Simulation summary

According to r2SCAN+rVV10, Ca2IrGa (R3m) has a states at the Fermi level per eV per atom of its element (Ca 3d) of 0.39, a states at the Fermi level per eV per atom of its element (Ir 5d) of 0.46, a states at the Fermi level per eV per atom of its element (Ga 4s) of 0.076 and a states at the Fermi level per eV per atom of its element (Ga 4p) of 0.67.

At the r²SCAN level, GaZnIrCa (Amm2) shows a mean Bader charge (Ca) of 1.39 e, a mean Bader charge (Ir) of -1.54 e, a mean Bader charge (Zn) of 0.03 e and a mean Bader charge (Ga) of 0.11 e.

At the r²SCAN level, Co2WAl (P4/mmm) shows a mean Bader charge (Co) of -1.17 e, a mean Bader charge (W) of 0.44 e and a mean Bader charge (Al) of 1.90 e.

According to r²SCAN, BeLa$_2$BaO$_5$ (P2$_1$/c) has an energy above hull of 0.0 meV/atom, a cohesive energy of 6.48 eV/atom and a density of 6.60 g/cm³.

At the r2SCAN+rVV10 level, C$_{11}$H$_{11}$Cl$_2$N$_3$O$_3$ (P$\bar{1}$) shows a mean Bader charge (C) of 0.58 e, a mean Bader charge (H) of 0.16 e, a mean Bader charge (O) of -1.23 e, a mean Bader charge (N) of -1.34 e and a mean Bader charge (Cl) of -0.23 e.

At the r²SCAN level, Zn$_3$CuZr$_2$ (P6$_3$/mmc) shows a width of hyperbolic range of 0.00 eV and a mean interband ε2 from 800 to 2500 nm of 42.

According to r2SCAN+rVV10, CuRbS (Pnma) has a volume of 31.8 Å³/atom.

According to r²SCAN, CuScZrSe4 (Imma) has a colour CIELAB (L*) of 71, a colour CIELAB (a*) of -5, a colour CIELAB (b*) of 13 and a colour CIELAB (C*) of 14.

According to r2SCAN+rVV10, CuS$_2$F (C222$_1$) has a wavelength (dip in reflectance) of 670 nm and a reflectance (dip in reflectance) of 48 %.

According to r2SCAN+rVV10, Cd$_2$Fr$_3$Cl$_7$ (I4/mmm) has a volume of 31.8 Å³/atom.

At the r2SCAN+U level, LaNiO2 (P4/mmm) shows an absorption of a small sphere in water (400 to 700 nm) of 7.9 μm²/μm³ and an absorption of a small sphere in water (700 to 1350 nm) of 6.7 μm²/μm³.

According to r2SCAN+U, NpRb$_2$Cl$_4$F$_2$ (C2/m) has an other spins edge below the valence band top of 0.75 eV and an other spins edge above the conduction band bottom of 0.55 eV.